First-principles data

amorphous oxide of In and Zn in the atomic ratio 5:1, Zn atom (bonded to 4 O; 3.58 Å from the defect) at interstitial H (charge -1; as H on metal; nearest metals In at 1.9 Å, In at 2.0 Å, Zn at 2.7 Å, In at 3.2 Å and In at 3.4 Å) by HSE06 on r2SCAN geometries (remark: such values missed their lab check; a learned potential made the glass; usually not the lowest form at this charge) -> C_Q(⁶⁷Zn) 30.2 MHz
slab model of the monoclinic Hf0.5Zr0.5O2 (110) surface (P21/c, free-standing, 8 cation layers), layered Hf/Zr ordering, 1 adsorbed HF per face, 38 Å² surface cell by PBEsol on r2SCAN+rVV10 geometries (remark: not checked against measurements; sensitive to the arrangement of H) -> abs. face-to-face vacuum-level offset 0.07 eV